Calculated properties

Compound	Space group	System	Method	Result
SrNiCu2 intermetallic	R-3m, no. 166	-	HSE12s+SOC	D(E) averaged from about 0.2 eV below to about 0.2 eV above E_F 0.359 states/eV per atom; ⟨v_F⟩ 6.450 10⁵ m/s
α-Sn	Fd-3m, no. 227	[110]–[001] shear strain: +2.25%	WC	D(E) averaged from about 0.2 eV below to about 0.2 eV above E_F 0.083 states/eV per atom
ZrPd2Zn intermetallic	P6_3/mmc, no. 194	-	DFT (LDA)	D(E) averaged from about 0.2 eV below to about 0.2 eV above E_F 0.538 states/eV per atom
BaGa3Al4 intermetallic	P4/mmm, no. 123	-	HSE12	D(E) averaged from about 0.2 eV below to about 0.2 eV above E_F 0.182 states/eV per atom